Computed values

r²SCAN ΔSCF on HSE06 geometries predicts that the mean line of the regular Ga atoms inside the amorphous InGaZn4O7 in a stack of a-Al2O3/a-InGaZn4O7 stack (remark: one small model of the interface) has a Ga 2p binding energy relative to gas-phase GaCl3 (solid referenced to the valence band maximum of amorphous InGaZn4O7, gas to the vacuum level) of -10.28 eV.
PBEsol ΔSCF on HSE06 geometries predicts that the mean line of the regular Ga atoms inside the GaAs in a stack of pseudomorphic In0.5Ga0.5P/GaAs(001) (remark: one small model of the interface; the alloy is an ordered stand-in) has a Ga 2p binding energy relative to gas-phase GaCl3 (solid referenced to the GaAs valence band maximum, gas to the vacuum level) of -9.14 eV.
r²SCAN ΔSCF on HSE06 geometries gives the mean line of the regular Ga atoms inside the amorphous InGaZnO4 in a stack of a-HfO2/a-InGaZnO4 stack (remark: one small model of the interface) a Ga 2p binding energy relative to gas-phase GaCl3 (solid referenced to the valence band maximum of amorphous InGaZnO4, gas to the vacuum level) of -10.42 eV.
PBEsol ΔSCF on HSE06 geometries gives the mean line of the regular Ga atoms inside the amorphous In3GaZn2O8 in a stack of amorphous HfO2 on amorphous In3GaZn2O8 (remark: one small model of the interface) a Ga 2p binding energy relative to gas-phase GaCl3 (solid referenced to the valence band maximum of amorphous In3GaZn2O8, gas to the vacuum level) of -10.18 eV.
HSE06 ΔSCF gives the mean line of the regular Ga atoms inside the Al0.25Ga0.75N in a stack of Al0.25Ga0.75N capped with Si3N4 on its polar surfaces (remark: one small model of the interface) a Ga 2p binding energy relative to gas-phase GaCl3 (solid referenced to the Al0.25Ga0.75N valence band maximum, gas to the vacuum level) of -11.27 eV.
HSE06 ΔSCF gives the mean line of the regular Ga atoms inside the Al0.25Ga0.75N in a stack of pseudomorphic Al0.25Ga0.75N/GaN(0001) (remark: one small model of the interface; the alloy is an ordered stand-in; includes this model's interface dipole) a Ga 2p binding energy relative to gas-phase GaCl3 (solid referenced to the GaN valence band maximum, gas to the vacuum level) of -11.04 eV.
PBEsol ΔSCF on HSE06 geometries gives the mean line of the regular Ga atoms inside the amorphous InGaZnO4 in a stack of amorphous SiO2 on amorphous InGaZnO4 (model 2) (remark: one small model of the interface) a Ga 2p binding energy relative to gas-phase GaCl3 (solid referenced to the valence band maximum of amorphous InGaZnO4, gas to the vacuum level) of -10.15 eV.
PBEsol ΔSCF on HSE06 geometries predicts that the mean line of the regular Ga atoms inside the In0.5Ga0.5As in a stack of Al2O3 layer on the (110) surface of In0.5Ga0.5As (remark: one small model of the interface; the alloy is an ordered stand-in) has a Ga 2p binding energy relative to gas-phase GaCl3 (solid referenced to the In0.5Ga0.5As valence band maximum, gas to the vacuum level) of -9.06 eV.
r²SCAN ΔSCF on HSE06 geometries gives the mean line of the regular Ga atoms inside the In0.5Ga0.5As in a stack of pseudomorphic In0.5Ga0.5As on InP(001) (remark: one small model of the interface; the alloy is an ordered stand-in) a Ga 2p binding energy relative to gas-phase GaCl3 (solid referenced to the In0.5Ga0.5As valence band maximum, gas to the vacuum level) of -9.34 eV.
HSE06 ΔSCF gives the mean line of the regular Ga atoms inside the amorphous InGa3Zn2O8 in a stack of a-Al2O3/a-InGa3Zn2O8 stack (remark: one small model of the interface) a Ga 2p binding energy relative to gas-phase GaCl3 (solid referenced to the valence band maximum of amorphous InGa3Zn2O8, gas to the vacuum level) of -11.05 eV.
PBEsol ΔSCF on HSE06 geometries gives the mean line of the regular Ga atoms inside the GaN in a stack of pseudomorphic Al0.5Ga0.5N/GaN(0001) (remark: one small model of the interface; the alloy is an ordered stand-in) a Ga 2p binding energy relative to gas-phase GaCl3 (solid referenced to the GaN valence band maximum, gas to the vacuum level) of -10.23 eV.
PBEsol ΔSCF on HSE06 geometries gives the mean line of the regular Ga atoms inside the Al0.25Ga0.75As in a stack of pseudomorphic Al0.25Ga0.75As/GaAs(001) (remark: one small model of the interface; the alloy is an ordered stand-in; includes this model's interface dipole) a Ga 2p binding energy relative to gas-phase GaCl3 (solid referenced to the GaAs valence band maximum, gas to the vacuum level) of -9.10 eV.